Simulation summary

[rev-vdW-DF2] bare (0001)-oriented cobalt surface, ordered monolayer of the alkyne C8H6 (R-C≡CH → RCC* + ½ H2, R = phenyl), 3.17 molecules per nm², 1 per cell (remark: not checked against measurements; uncertain by about 0.2 μB): adsorption-induced change in the spin magnetic moment of the ferromagnetic slab = -1.6 μB per molecule
[optB88-vdW on rev-vdW-DF2 geometries] bare Ni(111), ordered monolayer of the thiol C6H6S (R-SH → RS* + ½ H2, R = phenyl), 3.85 molecules per nm², 2 per cell (remark: not checked against measurements; uncertain by about 0.2 μB; a ring has leant over, and binds through its carbons): adsorption-induced change in the spin magnetic moment of the ferromagnetic slab = -0.7 μB per molecule